Q: What does rev-vdW-DF2 give for the dissociation of adsorbed SiH2Cl2 into adsorbed SiH2Cl and Cl on the Co-covered, Si-terminated CoSi2(111) surface (5.4 Co nm⁻²) (1.12 nm² cell) (remark: the barrier may be far too high, as the path may not begin at the reactant's lowest pose; the program warned about an electronic state)?
A: The Cl-Si distance in the transition state (breaking bond) is 2.15 Å, the magnitude of the transition state's imaginary frequency (rigid slab) is 99 cm-1, the net Bader charge on the adsorbate in the transition state is -0.18 e and the zero-point correction to the forward barrier is 0.07 eV.

Q: What does rev-vdW-DF2 give for the SiCl4* → SiCl3* + Cl* step on Si-terminated t-WSi2(112) at a N(CH3)2 precoverage of 4.0 nm⁻² (1.24 nm² cell) (remark: the barrier may be too low, as DFT didn't follow the whole path)?
A: The Cl-Si distance in the transition state (breaking bond) is 2.80 Å, the magnitude of the transition state's imaginary frequency (rigid slab) is 23 cm-1, the net Bader charge on the adsorbate in the transition state is -0.84 e and the zero-point correction to the forward barrier is -0.05 eV.